compound  space group  method  result
cubic Ca12Zn6Sn  Im-3  r²SCAN  ⟨V_Bader⟩(Ca) 18.7 Å3; ⟨V_Bader⟩(Zn) 43.6 Å3; ⟨V_Bader⟩(Sn) 69.5 Å3
orthorhombic InBr  Cmcm  r²SCAN+rVV10  ⟨V_Bader⟩(In) 27.2 Å3; ⟨V_Bader⟩(Br) 35.0 Å3
triclinic C14H16N6NiO4S2  P-1  r²SCAN+rVV10  ⟨V_Bader⟩(Ni) 8.7 Å3; ⟨V_Bader⟩(C) 9.7 Å3; ⟨V_Bader⟩(O) 17.0 Å3; ⟨V_Bader⟩(N) 15.4 Å3; ⟨V_Bader⟩(H) 4.3 Å3; ⟨V_Bader⟩(S) 30.3 Å3
Mg5Au4Zn4  I4/m  r²SCAN  ⟨V_Bader⟩(Mg) 6.8 Å3; ⟨V_Bader⟩(Au) 34.6 Å3; ⟨V_Bader⟩(Zn) 14.9 Å3
orthorhombic YPdAg2  Cmcm  r²SCAN  ⟨V_Bader⟩(Y) 16.0 Å3; ⟨V_Bader⟩(Pd) 20.4 Å3; ⟨V_Bader⟩(Ag) 21.8 Å3
tetragonal Sc4Rh3Pd  P4/mmm  r²SCAN  ⟨V_Bader⟩(Sc) 10.3 Å3; ⟨V_Bader⟩(Rh) 23.4 Å3; ⟨V_Bader⟩(Pd) 23.7 Å3
rhombohedral Tl6TeO6  R-3  r²SCAN  ⟨V_Bader⟩(Tl) 27.3 Å3; ⟨V_Bader⟩(Te) 8.8 Å3; ⟨V_Bader⟩(O) 13.4 Å3
hexagonal Ti4ZnAlN2  P-6m2  r²SCAN  ⟨V_Bader⟩(Ti) 10.1 Å3; ⟨V_Bader⟩(Zn) 20.4 Å3; ⟨V_Bader⟩(Al) 20.9 Å3; ⟨V_Bader⟩(N) 11.2 Å3
rhombohedral La2YFe9  R-3m  r²SCAN  ⟨V_Bader⟩(La) 21.1 Å3; ⟨V_Bader⟩(Y) 15.1 Å3; ⟨V_Bader⟩(Fe) 15.5 Å3
CaAuO2  C2/m  r²SCAN  ⟨V_Bader⟩(Ca) 12.0 Å3; ⟨V_Bader⟩(Au) 19.1 Å3; ⟨V_Bader⟩(O) 12.6 Å3
tetragonal Ca2Pt4Ga3As  P-4m2  r²SCAN  ⟨V_Bader⟩(Ca) 13.6 Å3; ⟨V_Bader⟩(Pt) 24.6 Å3; ⟨V_Bader⟩(Ga) 14.3 Å3; ⟨V_Bader⟩(As) 18.3 Å3
monoclinic Rb2CaCd2Te4  C2/m  r²SCAN+rVV10  ⟨V_Bader⟩(Rb) 30.1 Å3; ⟨V_Bader⟩(Ca) 15.0 Å3; ⟨V_Bader⟩(Cd) 22.8 Å3; ⟨V_Bader⟩(Te) 49.6 Å3
trigonal LiScVCl6  P-31c  r²SCAN+U  ⟨V_Bader⟩(Li) 4.0 Å3; ⟨V_Bader⟩(Sc) 9.6 Å3; ⟨V_Bader⟩(V) 11.3 Å3; ⟨V_Bader⟩(Cl) 29.1 Å3
orthorhombic LaRhBi  Pnma  r²SCAN  ⟨V_Bader⟩(La) 22.6 Å3; ⟨V_Bader⟩(Rh) 23.9 Å3; ⟨V_Bader⟩(Bi) 27.6 Å3
rhombohedral LaPdPt2  R-3m  r²SCAN  ⟨V_Bader⟩(La) 20.1 Å3; ⟨V_Bader⟩(Pd) 17.2 Å3; ⟨V_Bader⟩(Pt) 19.9 Å3
monoclinic BaPt2GeSb  P2_1/m  r²SCAN  ⟨V_Bader⟩(Ba) 24.4 Å3; ⟨V_Bader⟩(Pt) 24.3 Å3; ⟨V_Bader⟩(Ge) 17.3 Å3; ⟨V_Bader⟩(Sb) 22.9 Å3
orthorhombic TiCu3Ga  Cmcm  r²SCAN  ⟨V_Bader⟩(Ti) 10.1 Å3; ⟨V_Bader⟩(Cu) 13.4 Å3; ⟨V_Bader⟩(Ga) 14.4 Å3
triclinic C16H14CdN6S4  P-1  r²SCAN+rVV10  ⟨V_Bader⟩(Cd) 15.3 Å3; ⟨V_Bader⟩(C) 10.7 Å3; ⟨V_Bader⟩(N) 17.6 Å3; ⟨V_Bader⟩(H) 5.5 Å3; ⟨V_Bader⟩(S) 31.4 Å3
monoclinic Ba3Sr3Ca  C2/m  r²SCAN  ⟨V_Bader⟩(Ba) 55.5 Å3; ⟨V_Bader⟩(Sr) 60.9 Å3; ⟨V_Bader⟩(Ca) 81.9 Å3
tetragonal CuAl2  I4/mmm  r²SCAN  ⟨V_Bader⟩(Cu) 16.8 Å3; ⟨V_Bader⟩(Al) 12.9 Å3
rhombohedral La8P3S5  R-3m  r²SCAN+rVV10  ⟨V_Bader⟩(La) 22.5 Å3; ⟨V_Bader⟩(P) 31.3 Å3; ⟨V_Bader⟩(S) 29.0 Å3
triclinic Co2MnTi3(PO4)6  P1  r²SCAN+U  ⟨V_Bader⟩(Co) 10.7 Å3; ⟨V_Bader⟩(Mn) 9.5 Å3; ⟨V_Bader⟩(Ti) 6.8 Å3; ⟨V_Bader⟩(P) 2.8 Å3; ⟨V_Bader⟩(O) 15.2 Å3
HfTi3  Pmmn  r²SCAN  ⟨V_Bader⟩(Hf) 25.3 Å3; ⟨V_Bader⟩(Ti) 16.3 Å3
Sr2Ir4SnGe3  P-4m2  r²SCAN  ⟨V_Bader⟩(Sr) 17.1 Å3; ⟨V_Bader⟩(Ir) 23.8 Å3; ⟨V_Bader⟩(Sn) 18.0 Å3; ⟨V_Bader⟩(Ge) 16.0 Å3
monoclinic Ag3RuBr7  Cm  r²SCAN+rVV10  ⟨V_Bader⟩(Ag) 22.0 Å3; ⟨V_Bader⟩(Ru) 14.2 Å3; ⟨V_Bader⟩(Br) 29.9 Å3
orthorhombic V3Mo3Si2  Pmm2  r²SCAN  ⟨V_Bader⟩(V) 10.6 Å3; ⟨V_Bader⟩(Mo) 15.4 Å3; ⟨V_Bader⟩(Si) 15.7 Å3
triclinic C13H17BO3  P-1  r²SCAN+rVV10  ⟨V_Bader⟩(C) 9.7 Å3; ⟨V_Bader⟩(H) 6.9 Å3; ⟨V_Bader⟩(B) 2.1 Å3; ⟨V_Bader⟩(O) 16.9 Å3
monoclinic LaY3Co  C2/m  r²SCAN  ⟨V_Bader⟩(La) 33.1 Å3; ⟨V_Bader⟩(Y) 28.1 Å3; ⟨V_Bader⟩(Co) 31.0 Å3
Ca2Au7Zn12  P-3  r²SCAN  ⟨V_Bader⟩(Ca) 14.1 Å3; ⟨V_Bader⟩(Au) 25.5 Å3; ⟨V_Bader⟩(Zn) 14.6 Å3
orthorhombic HfNiAl2  Cmcm  r²SCAN  ⟨V_Bader⟩(Hf) 15.3 Å3; ⟨V_Bader⟩(Ni) 24.4 Å3; ⟨V_Bader⟩(Al) 10.8 Å3
cubic Ba6In2N  Fm-3m  r²SCAN  ⟨V_Bader⟩(Ba) 34.5 Å3; ⟨V_Bader⟩(In) 65.1 Å3; ⟨V_Bader⟩(N) 18.3 Å3
tetragonal Fe3B  I-4  r²SCAN  ⟨V_Bader⟩(Fe) 10.2 Å3; ⟨V_Bader⟩(B) 9.0 Å3